Task: estimate the r²SCAN+rVV10 result for the band of the O-H stretch of hydrogen-bonded OH bonded to Si (one mode per cell) at the reacting site after the step O-HfCl3* + MeNH2 → O-HfCl2(NHMe)* + HCl (earlier: HfCl4 binds at O-H and loses Cl as HCl) on α-cristobalite SiO2(101) with 4.9 single silanols per nm² (1.6 nm² cell) (remark: such values missed their lab check in r2SCAN+rVV10; the product may have lower forms; rough for a hydrogen-bonded group).
Answer: anharmonic wavenumber (Morse estimate) 2780 cm-1

Q: What does r²SCAN+rVV10 give for the band of the O-H stretch of hydrogen-bonded OH bonded to two Al (the lower in wavenumber of 2 such; one mode per cell) at the reacting site after the step O-H* + Si(nPr)Cl3 → O-Si(nPr)Cl2* + HCl on hydroxylated α-Al2O3(0001) slab bearing 15.3 bridging OH per square nanometer of surface (1.4 nm² cell) (remark: such values missed their lab check in r2SCAN+rVV10; the product may have lower forms; rough for a hydrogen-bonded group)?
A: The anharmonic wavenumber (Morse estimate) is 3477 cm-1.